Calculated properties

r2SCAN+rVV10 gives octafluorocyclobutane adsorbed on Ir(111), with a quarter layer of O in fcc hollows (2×2) (associative (non-dissociative) adsorption at 0.98 nm⁻²) a Q_Bader(adsorbate), net of -0.04 e and a Φ(with adsorbate) − Φ(without adsorbate) of -0.06 eV. r2SCAN+rVV10 predicts that Si2H6 over fluorinated m-HfO2(001) (7.6 F_br per nm²) (associative (non-dissociative) adsorption at 0.95 nm⁻²) (remark: one of several forms of this termination; the surface is metastable, as it has a lower form; some Bader basins are ill defined) has a Q_Bader(adsorbate), net of 0.07 e. rev-vdW-DF2 predicts that Ru(acac)3 on the H-covered Ru(0001) surface (H coverage 7.5 nm⁻²) (1.59 nm² cell, acac: acetylacetonate) has an adsorbate net charge from Bader charge analysis of -1.08 e, a change in surface work function after adsorption of -1.41 eV and a wavenumber of the stiffest harmonic adsorbate mode of 3112 cm^-1. r2SCAN+rVV10 predicts that ReF6 adsorbed on α-cristobalite SiO2(101) with 4.9 single silanols per nm² (coverage 0.61 per nm², intact) has a Q_Bader(adsorbate), net of -0.03 e, a ΔE_vac on adsorption of -0.05 eV and an unsigned net spin moment of the adsorbate by Hirshfeld population analysis of 0.98 μB.